{"formula": "Sn3Mn3Se2Te4", "sg": "No. 156", "xc": "hybrid DFT (HSE06)", "computed band gap [eV]": 0.00}
{"formula": "Na2ZnBr4", "sg": "No. 65", "xc": "BEEF-vdW", "formation energy [eV per atom]": -1.42}
{"formula": "ZrNbFe3Co", "sg": "No. 160", "xc": "DFT (r2SCAN)", "remark": "doubtful", "density of states within about 0.4 eV of the Fermi level [states/eV per atom]": 0.831, "largest spin moment on one atom [μB]": 2.229}
{"formula": "FePdS2", "sg": "No. 187", "xc": "DFT (LDA)", "net magnetic moment [μB per atom]": 0.00}
{"formula": "SrAuAs", "sg": "No. 187", "case": "under 1.5 GPa pressure", "xc": "DFT-PBEsol", "volume [Å³ per atom]": 23.6}
{"formula": "B2 LuZn", "sg": "No. 221", "xc": "DFT (r2SCAN)", "density of states within about 0.2 eV of the Fermi level [states/eV per atom]": 0.655, "mean Fermi velocity [10⁵ m/s]": 5.243}
{"formula": "MgNi6Ga", "sg": "No. 123", "case": "at the lattice parameters of MgPt6Ga", "xc": "TASK", "density of states within about 0.2 eV of the Fermi level [states/eV per atom]": 0.884, "spin polarisation near the Fermi level [%]": -72.01, "largest spin moment on one atom [μB]": 0.588}
{"formula": "C6H8B2O4", "sg": "P-1", "xc": "rVV10", "remark": "doubtful", "hole mass (harmonic mean over directions) [m_e]": 1.646}
{"formula": "famatinite Cu3SbS4", "case": "under uniaxial strain of -0.5% in the [001] direction", "xc": "PET-OMAD-S (machine-learned potential)", "energy relative to the unstrained cell [meV/atom]": 0.047, "uniaxial stress, positive in tension [GPa]": -0.161}
{"formula": "Rb2InBiBr6", "sg": "R3", "xc": "DFT (LDA)", "volume [Å³ per atom]": 36.7}
{"formula": "LaScAl2O6", "sg": "No. 164", "xc": "DFT (r2SCAN)", "onset of strong absorption (10 per μm) [eV]": 5.052, "reflectance at 589 nm [%]": 11.27, "refractive index at 589 nm": 2.011, "extinction coefficient at 589 nm": 0.000, "refractive index at 193 nm": 2.238, "extinction coefficient at 193 nm": 0.545}
{"formula": "IrCu6", "sg": "R-3m", "case": "+0.5% uniaxial strain along [0001]", "xc": "DFT-PBEsol", "volume [Å³ per atom]": 11.9}
{"formula": "YTiNi", "sg": "Pnma", "xc": "DFT-PBEsol", "formation energy [eV per atom]": -0.27}
{"formula": "Ta2CrRu", "sg": "No. 123", "xc": "hybrid DFT (HSE06)", "elastic constant C13 [GPa]": 140.2, "elastic constant C33 [GPa]": 516.8, "elastic constant C44 [GPa]": 102.6, "Poisson's ratio (Hill average)": 0.288, "longitudinal speed of sound in a polycrystal [km/s]": 5.567, "transverse speed of sound in a polycrystal [km/s]": 3.037}
{"formula": "Cs3Rb2CuBiSb", "sg": "R3m", "case": "at 4 GPa", "xc": "hybrid DFT (HSE06)", "change in volume [%]": -17.77}
{"formula": "MnFePtNi5", "sg": "No. 38", "xc": "MACE-MPA-0 (machine-learned potential)", "formation energy [eV per atom]": -0.16}
{"formula": "InGa3Sb3As7", "sg": "No. 160", "xc": "DFT (r2SCAN)", "remark": "doubtful: it relaxed to a cell whose proportions differ from the given one's by over 8%", "formation energy [eV per atom]": -0.09}
{"formula": "LuCuO2", "sg": "R-3m", "case": "-2.4% uniaxial strain along [1-100], other dimensions held", "xc": "hybrid DFT (HSE06)", "computed smallest direct gap [eV]": 4.112, "energy relative to the unstrained cell [meV/atom]": 6.074, "uniaxial stress, positive in tension [GPa]": -5.007}
{"formula": "ZnZrF6", "sg": "P-31c", "case": "on the lattice of ZnTiF6", "xc": "DFT-PBEsol", "bulk modulus [GPa]": 49}
{"formula": "CuAuInAlTe4", "sg": "No. 82", "case": "-0.8% (110) biaxial strain", "xc": "hybrid DFT (HSE06)", "strain normal to the (110) plane [%]": 0.641}
{"formula": "GeRhF6", "sg": "No. 148", "xc": "mTASK", "net magnetic moment [μB per atom]": 0.12}
{"formula": "Mg3Y2O6", "sg": "R3m", "xc": "DFT-PBEsol", "volume [Å³ per atom]": 13.6}
{"formula": "MoCo", "sg": "Pm-3m", "xc": "DFT-PBEsol", "remark": "not the ground state", "largest spin moment on one atom [μB]": 1.405}
{"formula": "Ag2Te3", "sg": "Fdd2", "case": "+1.8% shear strain between [001] and [100]", "xc": "DFT-PBEsol", "density of states within about 0.2 eV of the Fermi level [states/eV per atom]": 0.121, "energy relative to the unstrained cell [meV/atom]": 0.488, "shear stress [GPa]": 0.301}